DFT results

HSE06 hybrid DFT gives TaNb2Mn3Co3Ga3 in Imm2 a mixing enthalpy with respect to F-43m TaMnCoGa and F-43m NbMnCoGa of -0.096 meV atom⁻¹.
PET-OMat-S (machine-learned potential) gives HfZrSbP in R3m (remark: without LO-TO splitting) a highest-frequency Γ mode without LO–TO splitting of 364 cm-1.
PET-OMAD-S+D3(BJ) (machine-learned potential) predicts that Ga4AlAs3Sb2 in R3m ((10-10) plane strained biaxially by -2.4%) has an atomic volume of 23.5 Å³ per atom.
BLYP predicts that ScRuNiAl in F-43m has an E_form of -0.69 eV/atom.
DFT (PBEsol) predicts that HfTaNi4Si4 in Cmmm (under an applied pressure of 20 GPa) has a lowest ω_opt(Γ) (< 0 if imaginary) of 103.7 cm-1.
r2SCAN meta-GGA predicts that In3Ga3AlAs7 in R3m has a calculated bandgap of 0.37 eV.
vdW-DF3-opt1 gives VB3 in R-3m a D(E) averaged from about 0.2 eV below to about 0.2 eV above EF of 0.297 states/eV per atom.
DFT (PBEsol) gives TaTi2Mo5 in I4/mmm an E_form of -0.12 eV/atom.
HSE06 hybrid DFT gives L12 AlCu3 in Pm-3m (at 3 GPa) a D(E) averaged from about 0.2 eV below to about 0.2 eV above EF of 0.237 states/eV per atom and a mean magnitude of the group velocity on the Fermi surface of 13.27 10⁵ m/s.
r2SCAN meta-GGA predicts that Zr3Ti3MgSe2 in P-62m has an atomic volume of 18.4 Å³ per atom.
MACE-MPA-0 (machine-learned potential) gives Ta4CuGa in I422 (remark: without LO-TO splitting) a highest-frequency Γ mode without LO–TO splitting of 221 cm-1.
DFT-LDA gives LuScTa2O8 in I-4m2 a calculated Eg (direct) of 3.911 eV.